First-principles data

crystal & space group & functional & incompressibility [GPa] \\
\hline
tetragonal Ca2Ge7O16 & No. 117 & r²SCAN & 124 \\
C5H4O2N2 & P21 & r²SCAN+rVV10 & 17 \\
ZrCuP & I4/mmm & r²SCAN & 150 \\
Ba3Cu2O5 & Immm & r²SCAN & 98 \\
orthorhombic NiTbGe2 & No. 63 & r²SCAN & 111 \\
Ba5Ga2Bi & I4/mcm & r²SCAN & 22 \\
rhombohedral GaCu6PtBa2 & No. 166 & r²SCAN & 74 \\
La2NiIrO6 & P21/c & r²SCAN+U & 172 \\